Calculated properties

r²SCAN run on ZrTiN2 (space group R-3m), dilute Cd solute finished: solution energy of Cd on the Zr site = 1.85 eV, solution energy of Cd on the Zr site at saturation = 1.85 eV, Cd_Zr defect relaxation volume ΔV_rel = 1.6 Å^3